crystal & symmetry & method & remark & formation energy [eV atom⁻¹] & observed \\
\hline
Y$_{2}$Pt$_{10}$Zn$_{3}$Ga & Amm2, No. 38 & r2SCAN meta-GGA & - & -0.85 & - \\
Pb2Si3C2Ge3 & R3m & DFT (PBEsol) & - & 0.50 & - \\
plattnerite (lead dioxide) & - & DFT (PBEsol) & - & -0.92 & formation enthalpy -277 kJ/mol (rutile, 298 K) \\
La3Au3Sb2AsH3 & R3 & SCAN & - & -0.94 & - \\
TiFeSi$_{2}$ & Fm$\bar{3}$m, No. 225 & PET-OMat-S (machine-learned potential) & - & -0.20 & - \\
L12 triuranium silicide & - & MACE-MPA-0 (machine-learned potential) & - & -0.21 & U3Si (I4/mcm): formation enthalpy -0.239 eV/atom (298 K) \\
NaLiRaSnTe$_{4}$ & I$\bar{4}$, No. 82 & DFT (PBEsol) & - & -0.85 & - \\
AgCu$_{8}$ & C2/m, No. 12 & DFT (PBEsol) & - & 0.04 & - \\
W2Cu5Pt7Au2 & I-42m & WC & doubtful: it includes the strain energy of another functional's geometry & -0.05 & - \\
Mo3GaC2 & P63/mmc & RPA@r2SCAN & - & -0.05 & - \\
CdHgGe2P3As & P1 & MACE-MPA-0 (machine-learned potential) & - & -0.03 & - \\
Zr$_{4}$CoNiGe$_{2}$Si$_{2}$ & Cm, No. 8 & DFT (PBEsol) & - & -0.94 & - \\